Computed values

With transition-state theory on rev-vdW-DF2//r2SCAN+rVV10, we obtain for AsH3 adsorbed on amorphous SiO2 with 4.1 OH per nm² (1.45 nm² cell) (remark: not checked against measurements; one patch of a glass that a learned potential made; the slab has a lower form) an E_a(molecular desorption, 250 °C) in the Arrhenius rate law of 0.28 eV, a log10(k_des/s⁻¹) for molecular desorption at 150 °C of 11.2, a log10(k_des/s⁻¹) for molecular desorption at 250 °C of 11.9, a log10(k_des/s⁻¹) for molecular desorption at 350 °C of 12.3 and a log10(k_des/s⁻¹) for molecular desorption at 450 °C of 12.6.
With ωB97M-V//ωB97X-D3(BJ), we obtain for the gas-phase dissociative ionization e⁻ + SiH3(hmds) → SiH3⁺ + hmds + 2 e⁻ (hmds: bis(trimethylsilyl)amido) (remark: not checked against measurements) a thermochemical threshold at 0 K of 12.60 eV.
Calculations on the aqueous conversion of [Cu(OH)2(H2O)3] (square pyramidal, doublet) to [Cu(OH)2(H2O)2] (square planar, doublet) (equation balanced using liquid H2O) with PBE0-D3(BJ)/SMD//B3LYP-D4 with no outer waters (remark: not checked against measurements) yield a standard Gibbs energy change (ΔG°, 25 °C) of -3.4 kJ/mol.
Calculations on an O atom (bonded to 3 In and 1 Ga at 1.83 to 2.23 Å) in amorphous 3:1:2 indium-gallium-zinc oxide (undefected host, quenched structure no. 3) with r2SCAN meta-GGA (remark: such values missed their lab check; a learned potential made the glass) yield a ¹⁷O quadrupolar coupling constant C_Q of 2.19 MHz and a quadrupolar asymmetry parameter η_Q of 0.79.
Calculations on monoclinic ZrO2 [P21/c] (fourfold O site) with GGA-PBEsol yield a d(O–Zr) for the 4th nearest Zr atom of 2.25 angstrom, a spring constant along the line from oxygen to the 4th closest zirconium atom of 0.0 eV/Å², a nearest-neighbor O–O distance of 2.54 angstrom, a spring constant for stretching between oxygen and the closest other oxygen atom of 4.3 eV/Å², a d(O–O) to the 2nd nearest O of 2.58 angstrom and a longitudinal force constant between O and its 2nd nearest O neighbour of 3.8 eV/Å².
Calculations on gaseous Zn(SH)2 with PBE0-D3(BJ) yield a dipole moment of 0.92 D, an energy of the highest occupied molecular orbital of -7.58 eV, a computed E_LUMO − E_HOMO of 6.44 eV, a ZPE of 47.1 kJ/mol, a S°(298 K) of 320 J/(mol K) and a harmonic IR peak position of the most intense band of 475 cm^-1.
Calculations on an O vacancy near the interface of SiO2 on Si(001) (0.6 Å into the amorphous SiO2 from interface 2, at a site bonded to 2 Si) with HSE06 hybrid DFT (remark: one site in one model; shallow levels aren't counted) yield a stable charge state throughout the Si band gap of 0.00 e.
With r2SCAN+rVV10, we obtain for enolic acetylacetone (acacH) on clean Cu(100) (molecular adsorbate, areal density 0.99 nm⁻²) an adsorbate net charge from Bader analysis of -0.63 e and an adsorbate-induced work-function shift, Δφ of -0.69 eV.
With r2SCAN+rVV10, we obtain for wurtzite GaN with Zn on 25% of the cation sites and Mo on 8.33% of the cation sites (stress-free, one quasi-random Ga32Zn12Mo4N48 cell) an effective coordination number of Ga of 3.8, a mean bond length of gallium atoms of 1.940 angstrom, an effective coordination number of Mo of 3.9, a mean bond length of molybdenum atoms of 1.869 angstrom, an effective coordination number of Zn of 3.7 and a mean bond length of zinc atoms of 2.008 angstrom.
Calculations on a freestanding Al2O3 thin film with (100) surfaces and 6 cation layers derived from the bulk θ structure (C2/m) (hkl for a 11.8 × 2.9 × 5.6 Å cell, ε_biax = +2%, bare) with r2SCAN on r2SCAN+rVV10 geometries (remark: not checked against measurements) yield a surface energy γ (mean of both faces, relative to the equally strained crystal) of 0.89 J m⁻², an energy relative to the bulk α (corundum, R-3c) phase without strain of 227.6 meV per cation, an energy of the equally strained crystal that it was cut from relative to the bulk α (corundum, R-3c) phase without strain of 71.1 meV per cation and an absolute vacuum-level difference between the two surfaces of 0.00 eV.
Calculations on R3m InGaZnO4 with 11.1% of the Zn atoms replaced by Sn (1.4×10²¹ cm⁻³) (ordered uncharged dopants in a crystal with separate gallium and zinc layers, r2SCAN-optimized lattice of the undoped material, spin-orbit effects ignored) with TASK on r2SCAN geometries (remark: not checked against measurements) yield a change in VBM energy due to doping, with the host atom cores as reference of -0.137 eV, a band-unfolding weight of the VBM state of 89 % and a Sn character at the top of the valence band of 0.3 %.
Calculations on an In atom (bonded to 6 O; 3.69 Å from the defect) at an O vacancy (charge 0; the missing O was bonded to 3 In; nearest metals In at 1.4 Å, In at 2.1 Å, In at 2.4 Å, In at 3.3 Å and In at 3.3 Å) in amorphous InZnO_x (In/Zn = 2/1) with r2SCAN meta-GGA (remark: not checked against measurements; a learned potential made the glass; with the core hole its sign may differ) yield an In 1s binding energy shift without final-state effects, relative to the In average in the defect-free film of -0.36 eV and an In 1s binding energy shift in the initial-state approximation, relative to the same atom without the defect of 0.04 eV.